1. cubic MnPb₄ [Im3̄m]: r2SCAN electronic DOS in a window of about ±0.2 eV centered on the Fermi energy 0.479 states/eV per atom, spin polarisation in the vicinity of the Fermi level 13.71 %, GH 17.03 GPa, VRH-averaged elastic modulus E 45.11 GPa, elastic tensor component C11 76.80 GPa, elastic tensor component C12 25.86 GPa
2. tetragonal BaCaAsF [P4/nmm]: LDA calculated VBM–CBM gap 1.3 eV
3. tetragonal Ag₃BiTe₄ [I4/mmm]: r²SCAN+SOC cell volume per atom 27 Å^3/atom
4. monoclinic SnHfO₃ [P2₁/m]: PBEsol cell volume per atom 14 Å^3/atom